Formula & Space group & System & Theory & Remark & Result \\
\hline
HfSiO4 in the amorphous state & - & one Ne atom, at the bottleneck of one simulation cell, within a ring of 2 Hf, 3 Si and 5 O, centered 2.26 Å from the nearest atom of the unperturbed glass, shortest contact Ne···O 2.47 Å & r2SCAN+rVV10 & a learned potential made the glass; the top is approximate, as no saddle converged & hop distance over the barrier 5.0 Å; net displacement of the most displaced host atom in the barrier-crossing event 0.2 Å; single-hop migration barrier from the shallower site (coarser settings) 0.31 eV; single-hop migration barrier from the deeper site (coarser settings) 0.53 eV \\
α-cristobalite SiO2 (101) with silanol number αOH = 4.9 nm⁻² (single silanols) & - & C atom (in a molecule with no bond to the surface; bonded to 2 H and 2 C; one of 2 alike) of intact adsorbed BuSH, at a coverage of 0.61/nm² & HSE06 ΔSCF on r2SCAN+rVV10 geometries & not checked against measurements & core-level C 1s binding-energy shift (relative to C bonded to 2 H and 2 C in gaseous BuSH, 1.52 and 1.53 Å from its heavy neighbours) -0.47 eV \\
InGaZnO4 in the amorphous state & - & O atom (bonded to 1 In, 1 Ga and 2 Zn; 3.72 Å from the defect) at interstitial H (charge -1; as H on metal; nearest metals Ga at 1.6 Å, Ga at 2.6 Å, In at 2.7 Å, Zn at 2.9 Å and Ga at 3.0 Å) & DFT (r2SCAN) & such values missed their lab check; a learned potential made the glass; usually not the lowest form at this charge & ¹⁷O QCC (C_Q) 1.32 MHz; quadrupole asymmetry parameter η 0.58 \\
reaction Al(N(CH3)3)* → Al* + N(CH3)3* on Al-terminated θ-CuAl2(001) & - & - & harmonic transition-state theory on r2SCAN+rVV10//rev-vdW-DF2 & the same calculation in rev-vdW-DF2 missed its lab check on barriers & lg(k_fwd/s⁻¹) at 200 °C 8.0; lg(k_fwd/s⁻¹) at 300 °C 8.9; lg(k_fwd/s⁻¹) at 400 °C 9.6; log10 kb (s⁻¹ per site, unit coverages) at 300 °C 7.8 \\
wurtzite GaN & P63mc & Se on N's site, charge +1, no free-carrier scattering, 1e20 defects/cm³, averaged over directions & HSE06 (partly with r2SCAN force constants) + T-matrix and Boltzmann transport & the same calculation in r2SCAN missed its lab check on dopants that give free carriers; the defect's scattering is probably a little low & lattice thermal conductivity (T = 300 K, boundary mean free path Λb = 20 nm) 16.2 W/m-K; lattice thermal conductivity (T = 300 K, boundary mean free path Λb = 100 nm) 35.2 W/m-K; lattice thermal conductivity (T = 300 K, boundary mean free path Λb = 1000 nm) 67.3 W/m-K \\
hexagonal La2O3 & P-3m1 & B on O's site, on the 1a site with 6 La + 6 O neighbours at a mean 2.94 Å & G0W0@r2SCAN + r2SCAN relaxation energies & r2SCAN misplaces the host's 4f levels; the host's gap may be too narrow; not converged with the cell's size; not checked against measurements & (-3/-2) defect level above the top of the valence band 4.89 eV \\
hydroxylated (-111) surface of monoclinic HfO2 with 2.3 terminal OH/nm² and 2.3 bridging OH/nm² & - & band of the rock of CH3 bonded to C (mixed with the twist of CH2 bonded to C and Zn; wag of CH2 bonded to C and Zn; the lower in wavenumber of 2 such; 2 modes per cell) at the reacting site after the step O-H* + ZnEt2 → O-ZnEt* + C2H6, 1.3 nm² per periodic cell & DFT (PBEsol) & such values missed their lab check in r2SCAN+rVV10; the product may have lower forms & intensity-weighted band center in the harmonic approximation 907 1/cm \\
3C-silicon carbide & F-43m, cubic & Zr_Si defect, uncharged & r2SCAN + T-matrix and Boltzmann transport & this method missed its lab check; may not be converged in the phonon mesh; rough, as it's largely extrapolated to long waves & lattice thermal conductivity (LTC) with 1 × 10^21 defects/cm^3 at room temperature 76.7 W/m-K \\